Simulation summary

formula	system	theory	remark	result
amorphous phase of InGaZnO4 (3 K/ps quench)	O atom (bonded to 1 In, 1 Ga and 1 Zn; 3.03 Å from the defect) at an O vacancy holding two H (charge +2; as one H on metal and a hydroxyl; the missing O was bonded to 1 In, 1 Ga and 2 Zn; nearest metals Ga at 1.9 Å, Zn at 2.1 Å, Zn at 2.5 Å, In at 2.6 Å and Ga at 3.5 Å)	HSE06 on r2SCAN geometries	such values missed their lab check; a learned potential made the glass; includes a lasting rearrangement of the glass	C_Q (e²qQ/h) of ¹⁷O 5.83 MHz
wurtzite GaN with 41.7% Sc on the cation sublattice	(0001) epitaxial film, -2% biaxial strain, alloy modeled by one Ga28Sc20N48 SQS	DFT (r2SCAN)	not checked against measurements	a lattice parameter 3.271 Å; c-axis length 5.321 Å